DFT results

| formula | functional | remark | energy barrier measured from the isolated adsorbed reactants [eV] |
|---|---|---|---|
| elementary step CH₃C(O)O* + O* → CH₂C(O)O* + OH* on Co(0001) | RPBE//rev-vdW-DF2 | - | 1.68 |
| reaction TaBr₅* + H* → TaBr₄* + HBr* on Si-terminated TaSi₂(101̄2) | RPBE//rev-vdW-DF2 | the barrier may be far too high, as the path may not begin at the reactant's lowest pose | 1.29 |
| the reaction CHC(CF3)O* + O* → CC(CF3)O* + OH* on Rh(111) | rev-vdW-DF2 | this method missed its lab check | 1.41 |
| reaction Mo(CH2CHCH2)Cp(CO)2* + O* → Mo(CH2CCH2)Cp(CO)2* + OH* on Mo(321) | rev-vdW-DF2 | this method missed its lab check; the barrier may be far too high, as the path may not begin at the reactant's lowest pose; only an estimate, as no saddle converged | 1.81 |
| the reaction cyclo[C(CCH)CHCH(O)CHCH]* + O* → cyclo[C(CC)CHCH(O)CHCH]* + OH* on Ru(10-11) | rev-vdW-DF2 | this method missed its lab check | 1.68 |
| surface reaction ScI₃(ads) + Al(ads) → ScI₂(ads) + AlI(ads) on Al/Sc-terminated Al₃Sc(111) | r²SCAN+rVV10//rev-vdW-DF2 | the same calculation in rev-vdW-DF2 missed its lab check | 0.88 |
| elementary step CH₃CNCH₃* + O* → CH₃NCCH₂* + OH* on Cu(111) | r²SCAN+rVV10//rev-vdW-DF2 | the same calculation in rev-vdW-DF2 missed its lab check | 0.68 |
| elementary step CHCHCHCHCCHO* + O* → CCHCHCHCCHO* + OH* on Ir(211) | RPBE//rev-vdW-DF2 | a much lower path may exist | 2.35 |
| Al(C₂H₅)₃Cl* + TaCl₄* → Al(C₂H₅)₂Cl* + Ta(C₂H₅)Cl₄* step on the (110) surface of Al₃Ta with Al termination | optB88-vdW//rev-vdW-DF2 | the same calculation in rev-vdW-DF2 missed its lab check; the program warned about an electronic state; the surface itself rearranges | 1.60 |
| the reaction Al(C2H5)* + H* → Al* + C2H6* on Al/Ni-terminated NiAl(110) | r²SCAN+rVV10//rev-vdW-DF2 | the same calculation in rev-vdW-DF2 missed its lab check | 1.87 |
| reaction of adsorbed TiCl₄ with adsorbed AlI₂ to give adsorbed AlClI₂ and adsorbed TiCl₃ on Al-terminated γ-TiAl(110) | rev-vdW-DF2 | this method missed its lab check; further bonds break past the saddle | 0.46 |
| elementary step Si₂H₆(ads) + Br(ads) → SiH₃SiH₂(ads) + HBr(ads) on tetragonal WSi₂(112) with Si termination | r²SCAN+rVV10//rev-vdW-DF2 | the same calculation in rev-vdW-DF2 missed its lab check; a lower path, on which other bonds change too, may exist | 1.29 |